Computed values

Q: What does r2SCAN give for neutral antisite Sn on the Se sublattice (Sn_Se) (next to 2 Hf and 1 Sn) in a sheet of HfSn₂S₃Se₃ (27-atom cell)?
A: The calculated largest eigenvalue gap in the neighborhood of the Fermi level is 0.715 eV and the calculated energy separation between the highest filled and lowest empty states is 0.102 eV.

Task: estimate the rev-vdW-DF2 result for the (100) facet of gold tin phosphide AuSn₅P₄ in I4/mmm (7.8 Å film) (remark: doubtful: it includes the strain energy of another functional's geometry).
Answer: surface formation energy 0.59 J m⁻²